Compound, Symmetry, Method, Result
Ca₃SnBr₃, "Pm-3m, cubic", "r²SCAN, from the Fermi surface", mean plasma energy ħω_p 2.29 eV
TiTaCS2, Pnma, "r²SCAN, from the Fermi surface", mean plasma energy ħω_p 3.79 eV
TaBeB, "P6₃/mmc, hexagonal", "r²SCAN, from the Fermi surface", mean plasma energy ħω_p 2.89 eV
Ta₁₂C₇N, "P1, triclinic", "r²SCAN, from the Fermi surface", mean plasma energy ħω_p 3.11 eV
Ti₆Sb₂O, "P-3m1, trigonal", "r²SCAN, from the Fermi surface", mean plasma energy ħω_p 2.74 eV
HfZrC, R-3m, "r²SCAN, from the Fermi surface", mean plasma energy ħω_p 2.68 eV
LiAu₂Sn, "Fm-3m, cubic", "r²SCAN, from the Fermi surface", mean plasma energy ħω_p 7.01 eV
Cu₁₂Be₃Si₄, "I-43d, cubic", "r²SCAN, from the Fermi surface", mean plasma energy ħω_p 3.77 eV
Ti₃Si, "P6₃/mmc, hexagonal", "r²SCAN, from the Fermi surface", mean plasma energy ħω_p 2.83 eV
Hg₂TeF₅, "Cm, monoclinic", "a sum over the Fermi surface (r²SCAN on LDA's structure, without spin-orbit coupling)", mean plasma energy ħω_p 2.33 eV; lowest Drude plasma frequency in any crystal direction 0.08 eV; largest principal plasma frequency 3.31 eV; plasma frequency along the a axis 3.29 eV; ωp (E ∥ b) 0.08 eV; c-axis plasma frequency 2.41 eV
Y₃Se₄, "Cmmm, orthorhombic", "r²SCAN+rVV10, from the Fermi surface", mean plasma energy ħω_p 3.64 eV
C15 LaOs₂, -, "r²SCAN, from the Fermi surface", mean plasma energy ħω_p 4.15 eV
NaScSe, "P4/nmm, tetragonal", "r²SCAN+rVV10, from the Fermi surface", mean plasma energy ħω_p 1.88 eV
AuBe2, P63/mmc, "r²SCAN, from the Fermi surface", mean plasma energy ħω_p 3.52 eV
GaAl4, I4/mmm, "r²SCAN, from the Fermi surface", mean plasma energy ħω_p 11.49 eV
Ti₄Rh₃, "R-3, rhombohedral", "r²SCAN, from the Fermi surface", mean plasma energy ħω_p 2.88 eV